rock salt cadmium telluride [#225] was studied in PBE, where its electronic DOS in a window of about ±0.2 eV centered on the Fermi energy equals 0.417 states/eV per atom and its average Fermi velocity equals 5.806 10⁵ m/s. LaRu2Cd2B [P4/mmm] (+4.5% biaxial strain in the (001) plane) was studied in optB88-vdW, where its electronic DOS in a window of about ±0.2 eV centered on the Fermi energy equals 0.560 states/eV per atom, its strain energy equals 46.40 meV atom⁻¹ and its half-trace of the in-plane stress tensor (compression negative) equals 8.356 GPa. Within PBEsol, CuPTe2 [R3m] (at 4 GPa) is found to have an electronic DOS in a window of about ±0.2 eV centered on the Fermi energy of 0.562 states/eV per atom and an average Fermi velocity of 6.618 10⁵ m/s. trigonal PbSi2CGe2 [#156] was studied in PBEsol, where its electronic DOS in a window of about ±0.2 eV centered on the Fermi energy equals 0.061 states/eV per atom.